Calculated properties

the reaction CNH2* → NH2* + C* on Si-terminated IrSi(011) (axes b < a < c) by rev-vdW-DF2 (remark: this method missed its lab check) → activation barrier relative to the adsorbed reactant 1.30 eV
cleavage of the Si–Ge bond by aqueous HF₂⁻ in the SiH₂(OH)-Ge(GeH₃)₃ cluster model of SiGe, associative pathway, 3 additional explicit waters, etchant concentration 1 mol/L by PBE0-D3(BJ)/SMD//B3LYP-D4 (remark: this method missed its lab check) → reactant-complex free energy at 25 °C, referenced to the free reactants 19.4 kJ/mol, G(TS1) − ΣG(isolated reactants) at 25 °C (Si–F bond formation and 2 H transfers) 54.1 kJ/mol, G_rel of the 1st intermediate (adduct, T = 25 °C, referenced to separated reactants) 39.7 kJ/mol, second-intermediate free energy referenced to the free reactants (bond broken, entering group bonded to the centre, 25 °C) 13.2 kJ/mol, free energy of the H-transfer transition state TS3 relative to the isolated reactants at 25 °C 20.4 kJ/mol, ΔG of the product complex vs. separated reactants (25 °C) -55.8 kJ/mol
a single Ir adatom on Si(111), with one Cl on each top Si atom by r2SCAN+rVV10 (remark: this method missed its lab check on barriers; it lies within the top layers, so is no ordinary adatom; the saddle lies beneath the surface; may depend on the cell and k-mesh) → adatom migration barrier for hopping in the most favourable direction 0.387 eV
Rh lattice-matched in-plane to an Os(0001) substrate by r2SCAN+rVV10 (remark: this method missed its lab check on wetting) → ΔE per atom for adding monolayer 1 from unstrained bulk metal (< 0 for wetting) -0.40 eV, energy per atom to add ML 2, referenced to strain-free bulk metal 0.04 eV, energy per atom to add ML 3, referenced to strain-free bulk metal 0.06 eV, first-monolayer wetting energy per unit area relative to the bulk metal (negative = wetting) -1.00 J/m², cohesive energy per atom of the first monolayer on the substrate, including film–substrate bonding, vs. free atoms (positive = bound) 6.19 eV, energy per film atom to move the first monolayer from on top of the substrate to just below its top layer 0.63 eV
excess Zn atom in non-crystalline Al₃O₃N, charge q = +2, average of all cells by r2SCAN+rVV10 on r2SCAN geometries (remark: not checked against measurements; a learned potential made the glass; a lower path may be missing) → Em (10 Å, from lowest-energy site) 2.72 eV
gas-phase oxidative addition Ru(C2H5)Cp(CO) + NH3 → RuH(C2H5)(NH2)Cp(CO) by transition-state theory with Eckart tunneling on ωB97M-V//ωB97X-D3(BJ) (remark: this method missed its lab check on rates; may be far slower at low pressure) → log10 k at 100 °C (high-pressure limit, k in cm³ molecule⁻¹ s⁻¹) -28.4, log10 k at 200 °C (high-pressure limit, k in cm³ molecule⁻¹ s⁻¹) -25.3, log10 k at 300 °C (high-pressure limit, k in cm³ molecule⁻¹ s⁻¹) -23.2, log10 k at 400 °C (high-pressure limit, k in cm³ molecule⁻¹ s⁻¹) -21.6
gas-phase reaction Ga(Me-amd)3 + H2O → Ga(OH)(Me-amd)2 + HMe-amd, Me-amd: N,N'-dimethylacetamidinato by PBE0-D3(BJ) → magnitude of the imaginary frequency at the transition state 465 1/cm, RTS(O-H) for bond breaking 1.132 Å, RTS(Ga-N) for bond breaking 3.060 Å, N-H distance of the forming bond at the TS 1.360 Å, Ga-O distance of the forming bond at the TS 1.930 Å
In-doped wurtzite Al₀.₇₅Sc₀.₂₅N with In on 2.08% of cation sites, fully relaxed Al₃₅Sc₁₂InN₄₈ supercell, one special quasi-random structure by HSE06 (remark: the same calculation in r2SCAN+rVV10 missed its lab check) → squared thickness-mode coupling factor k_t² 15.3 %
4H-SiC, point defect Cᵢ, lowest-energy configuration for each charge state by DD-r2SCAN (remark: not checked against measurements) → relaxation volume for q = +1, EF at the VBM 11.8 Å^3, relaxation volume ΔV_rel of the +1 charge state, Fermi energy at the conduction band edge 12.3 Å^3, biaxial strain coefficient of the formation energy ((001) plane, tensile strain positive) in charge state +1, Fermi energy at the valence-band maximum -361 meV/%, minimum ∂E_form/∂ε over orientations, uniaxial tension along [100] with lateral relaxation, charge state +1, Fermi level at Ev -219 meV/%, max ∂E_form/∂ε for [100] uniaxial stress, tension positive, maximum taken over orientations, charge state q = +1, εF = VBM -76 meV/%
near-interface V_O in a HfO₂/SiO₂/Si(001) heterostructure, site bound to 3 Hf in a-HfO₂, 3.5 Å away from interface 2, the first between SiO₂ and HfO₂ by TASK (remark: one site in one model; one charge is only metastable; the glass itself may hold the carrier; the defect moves or rebonds away from this site; a lower structure may be missing; the same calculation in HSE06 missed its lab check) → thermodynamic transition level ε(+2/0) relative to the Si valence band maximum 1.52 eV
shorted BaTiO₃ FeCAP (P4mm phase, (001) orientation) with IrO₂-terminated SrIrO₃(001) on both sides, abrupt interfaces, cubic-phase perovskite SrIrO₃ strained to match a single-domain, BaO-terminated film of 17 cation planes by r2SCAN+rVV10 (remark: not checked against measurements) → through-thickness strain in the middle of the film relative to bulk strained to the same in-plane lattice -1.2 %, average out-of-plane polar cation–anion displacement in the bulk 0.14 Å
P21/c monoclinic phase of HfO₂ with Al dopants at 6.25% of cation sites and charge-neutralizing O vacancies at 1.56% of sites, in-plane cell vectors of the polar phase's (111) plane scaled by 0% biaxial strain, own orientation of lowest energy, one special quasi-random Hf₃₀Al₂O₆₃ cell by PBEsol (remark: not checked against measurements; the monoclinic phase is strongly distorted) → relative energy with respect to the ferroelectric Pca2_1 film 12.4 meV per formula unit
a free-standing (010) film of 6 cation layers cut from polar orthorhombic (Pca21) Hf0.5Zr0.5O2, polar axis c, Hf and Zr in alternate planes, with 4 H2O taken up on each face per 27 Å² cell by r2SCAN on r2SCAN+rVV10 geometries (remark: not checked against measurements; some molecules are loosely bound and turn easily; sensitive to the arrangement of H) → vacuum-level difference ΔE_vac between the two sides (absolute value) 0.01 eV
beta-Si3N4 (P63/m), Au on Si's site, net spin 1 μB at charge 0 and 0 μB at charge -1 by r2SCAN (remark: the spin is unsure; this method missed its lab check) → ε(0/−) − Ev 0.84 eV, Ec − ε(0/−) 4.14 eV
InGaZnO₄ in a low-density amorphous state at 4.75 g/cm³, O atom (neighbours Ga at 1.88 Å (which has 4 O), Ga at 1.90 Å (4 O), In at 2.07 Å (4 O); 2.77 Å from the defect) at an O vacancy (charge +1; the missing O was bonded to 3 In; nearest metals In at 2.0 Å, In at 2.2 Å, In at 2.3 Å, Ga at 3.3 Å and Ga at 3.7 Å) by HSE06 on r2SCAN geometries (remark: a learned potential made the glass; this form is never the stable one in HSE06) → s contribution to the local spin moment in the PAW sphere 0.012 electrons, spin-up minus spin-down p occupancy of the atom's PAW sphere 0.051 electrons
amorphous indium gallium zinc oxide with an atomic ratio of In:Ga:Zn = 2:1:1, O atom (bonded to 1 In, 1 Ga and 1 Zn; 3.33 Å from the defect) at an O vacancy (charge 0; the missing O was bonded to 2 In and 1 Ga; nearest metals In at 1.6 Å, In at 1.8 Å, In at 2.7 Å, Ga at 2.8 Å and Ga at 3.4 Å) by r2SCAN (remark: such values missed their lab check; a learned potential made the glass) → electric quadrupole coupling constant C_Q of the O-17 nucleus 5.70 MHz, quadrupolar asymmetry parameter ηQ 0.41
clean Ru(0001), adsorbed product of the step aniline → NHPh* + H* (aniline dissociates at a bond to H), adsorbate coverage of 0.99 per nm² by r2SCAN on r2SCAN+rVV10 geometries (remark: the product may have lower forms) → work function with the adsorbate present 4.14 eV
Al-doped rutile TiO₂ with 2 Al replacing Ti and 1 O vacancy per 16 formula units, most energetically favorable configuration examined, (001) film with -2% biaxial misfit strain, symmetry Cm, ideal rutile parent-cell axes a ≤ b by PBEsol (remark: the same calculation in PBEsol on the r2SCAN+rVV10 structure missed its lab check; the rutile cell can't hold a distortion that may lower it) → optical dielectric constant along the a axis 6.35, bb component of the electronic dielectric tensor 6.35, clamped-ion dielectric constant in the c direction 7.65
isolated neutral Mg–W atom pair, lowest-energy electronic solution found, classical scattering integral over the repulsive part of the pair potential, energy as ECM by scalar-relativistic CCSD(T) (remark: not checked against measurements) → momentum-transfer cross section at 100 eV 3.85 Å²
free-standing (010) slab of monoclinic (P21/c) ZrO₂ with 6 cation layers, H₂O coverage of 2 per 27 Å² on each side by HSE06 on r2SCAN+rVV10 geometries (remark: not checked against measurements; sensitive to the arrangement of H; the k-mesh can miss a band edge) → surface ionization potential on the side where the vacuum level lies higher 6.86 eV, ionisation potential referenced to the lower of the two faces' vacuum levels 6.30 eV, higher-vacuum-level-side electron affinity 1.50 eV, electron affinity relative to the lower of the film's two vacuum levels 0.95 eV, computed band gap Eg (counting any surface states) 5.4 eV
S substituting for Mo at the coincidence interface of tetragonal MoSi2(110) with Si-terminated 3C-SiC(111), substituting on the most open Mo site, one solute atom per 0.71 nm², matched at 4:9 surface cells, rotated by 0.1°, SiC strained by -2% and -2.3% by r2SCAN (remark: not checked against measurements; an idealized interface, with no sites tried inside the SiC; the solute relaxes over 1 Å off that site) → solute binding energy relative to a substitutional site in bulk MoSi₂, negative if bound -4.19 eV
TaC (Fm-3m), point defect W(Ta), rich limits from the elemental reference phases or the onset of spontaneous vacancy formation, neglecting secondary compound phases by r2SCAN (remark: not checked against measurements) → heat of solution of bulk tungsten at the Ta-rich limit 1.09 eV, heat of solution of bulk tungsten at the C-rich limit 0.46 eV
reaction CH* → C* + H* on Ni-terminated δ-Ni2Si(100) (axes b < a < c) by harmonic transition-state theory on r2SCAN+rVV10//rev-vdW-DF2 (remark: the same calculation in rev-vdW-DF2 missed its lab check on barriers) → log₁₀ of the forward rate constant kf (s⁻¹) at 200 °C 3.1, log₁₀ of the forward rate constant kf (s⁻¹) at 300 °C 5.0, log₁₀ of the forward rate constant kf (s⁻¹) at 400 °C 6.3, log10 kb (s⁻¹ per site, unit coverages) at 300 °C 8.8
fcc Al(111)/O/fcc Al(111) junction with 3.2 O atoms per nm², stacking from bottom to top, close-packed rows parallel, leads aligned by r2SCAN (remark: this method missed its lab check; an idealized interface) → work of separation W_sep at the weakest plane 1.43 J/m²